CdTe, H(i)–Ag(Cd) complex, charge 0, atom: Te with 1 H at 1.70 Å and 3 Cd at 2.92 Å, 1.7 Å from the defect by r2SCAN meta-GGA → ground-state partial charge on tellurium from Bader analysis -0.14 e, shift in the QTAIM atomic charge of Te from its value in the defect-free crystal 0.46 e